Crystal, Symmetry, System, Functional, Remark, Result
FePdCo2, No. 139, "+2.4% biaxial strain in the (001) plane, other dimensions held", DFT (LDA), -, magnetic moment 1.60 μ_B/atom
PtNiSi2, No. 31, -, TPSS, doubtful: it includes the strain energy of another functional's geometry, formation energy -0.56 eV atom⁻¹